1. hafnium germanate (HfGeO₄) [P4̄m2]: MACE-MPA-0 (machine-learned potential) (remark: without LO-TO splitting) highest-frequency Γ mode without LO–TO splitting 708 1/cm
2. MgCd₄S₃Se₂ [Cm]: SevenNet-0 (machine-learned potential) (remark: without LO-TO splitting) highest-frequency Γ mode without LO–TO splitting 242 1/cm